{"formula": "orthorhombic Si4Ge3Sn", "sg": "Pmm2", "case": "+3% (010) biaxial strain", "xc": "SevenNet-l3i5 (machine-learned potential)", "remark": "without LO-TO splitting", "highest zone-center phonon frequency [cm⁻¹]": 333}
{"formula": "cubic Lu6In2N", "sg": "Fm-3m", "xc": "DFT (r2SCAN)", "remark": "without LO-TO splitting", "highest zone-center phonon frequency [cm⁻¹]": 368}
{"formula": "orthorhombic SrFe2O4", "sg": "Imma", "xc": "SevenNet-l3i5 (machine-learned potential)", "remark": "without LO-TO splitting", "highest zone-center phonon frequency [cm⁻¹]": 643}
{"formula": "tetragonal Ra2SH2", "sg": "I4/mmm", "xc": "PET-MAD-S 1.6 (machine-learned potential)", "remark": "without LO-TO splitting", "highest zone-center phonon frequency [cm⁻¹]": 807}
{"formula": "tetragonal Mg2ZrAg", "sg": "I4/mmm", "xc": "EAM (force field)", "remark": "without LO-TO splitting", "highest zone-center phonon frequency [cm⁻¹]": 320}
{"formula": "tetragonal Mn2V3Pt2Ni3", "sg": "P4/mmm", "xc": "DFT (r2SCAN)", "remark": "doubtful; without LO-TO splitting", "highest zone-center phonon frequency [cm⁻¹]": 275}
{"formula": "V2Fe2Co3", "sg": "R3m", "xc": "SevenNet-0 (machine-learned potential)", "remark": "without LO-TO splitting", "highest zone-center phonon frequency [cm⁻¹]": 351}
{"formula": "monoclinic MnPt2Co3", "sg": "C2/m", "xc": "MACE-MPA-0 (machine-learned potential)", "remark": "without LO-TO splitting", "highest zone-center phonon frequency [cm⁻¹]": 227}